Within r2SCANh, Li3N7OTc4 in Cmc2_1, orthorhombic (spin-restricted) is found to have a formation enthalpy of -0.58 eV per atom.

Within r2SCAN meta-GGA, Ca3O4Sn in P2_1/c, monoclinic is found to have a formation enthalpy of -2.70 eV per atom.

Within r2SCAN+rVV10, RhS3V in Pnma, orthorhombic is found to have a formation enthalpy of -0.86 eV per atom.

Within r2SCAN meta-GGA, AuGaO4Zr in P31m, trigonal is found to have a formation enthalpy of -2.26 eV per atom.

Within r2SCAN+rVV10, Sc2Se5Si in Fddd, orthorhombic is found to have a formation enthalpy of -1.40 eV per atom.

Within r2SCAN meta-GGA, SiTi2Zn3 in C2/m, monoclinic is found to have a formation enthalpy of -0.27 eV per atom.

HfN4Zr2 in P6_3/mmc, hexagonal was studied in r2SCAN meta-GGA, where its formation enthalpy equals -1.78 eV per atom.

Within r2SCAN meta-GGA, Fe5GeZr in P6_3/mmc, hexagonal is found to have a formation enthalpy of -0.06 eV per atom.

Within r2SCAN meta-GGA, O4PdTi in I4_1md, tetragonal (spin-restricted) is found to have a formation enthalpy of -1.86 eV per atom.

Ti2CrSn4 in P-1 (no spin) was studied in r2SCAN meta-GGA, where its formation enthalpy equals -0.07 eV per atom.

Within r2SCAN meta-GGA, Ag2Pd5Si3 in Pmc2_1, orthorhombic is found to have a formation enthalpy of -0.48 eV per atom.

Within r2SCAN meta-GGA, BeGaO4Y in P2_1/m, monoclinic (spin-restricted) is found to have a formation enthalpy of -2.86 eV per atom.